Compound & System & Functional & Co-C distance (breaking bond) [angstrom] & Mayer bond index of the breaking Co···C bond & H-O distance (breaking bond) [angstrom] & Mayer bond index of the breaking H···O bond & Forming Co–O bond length [angstrom] & Forming-bond Co-O Mayer BO \\
\hline
the transition state of the gas-phase reaction CoCp2 + C6H5OH → Co(OC6H5)Cp + CpH & quartet path; second reactant: a molecular model of a phenolic hydroxyl; surface modeled: an oxidised carbon mask, or a resist & ωB97X-D3(BJ) & 2.31 & 0.78 & 1.30 & 0.32 & 1.96 & 0.48 \\